Task: estimate the r²SCAN result for substitutional Ge on the C site (site 3 of 8) in trigonal Ta3Si5C8 (P3m1) (3.12% Ge doping).
Answer: a-axis lattice constant 3.184 Å, c-axis lattice parameter 21.85 Å, mean dopant-site bond length (CN = 4) 2.351 Å and ΔV/V (per-atom volumes) 1.620 %